* Ni$_{5}$P$_{2}$ in #185: r2SCAN meta-GGA theoretical density 7.94 g/cm³, energy relative to competing phases 17 meV/atom, E$_{coh}$ 4.75 eV/atom, density of states at the Fermi level 0.38 per eV per atom [experiment: Ni5P2 (phase not stated): density = 7.5 g/cm³]